Simulation summary

Within r2SCAN ΔSCF on r2SCAN+rVV10 geometries, a surface Zn atom (bonded to 3 O, and to O of the adsorbate; 1.4 Å below the adsorbate-free surface's top heavy atom; one of 2 alike) beside the adsorbed product of the step OH* + HCOOH → O2CH* + H2O on hydroxylated wurtzite ZnO(0001), with 5.6 bridging OH per nm² (coverage 0.92 per nm²) (remark: the slab has an unscreened polarization field; the slab's own field lowers the top's lines by roughly 0.2 eV against the substrate's; the product may have lower forms) is found to have a core-level Zn 2p3/2 binding-energy shift (relative to the substrate's own line) of 0.19 eV and an initial-state part of the Zn 2p3/2 shift (relative to the substrate's own line) of 0.01 eV.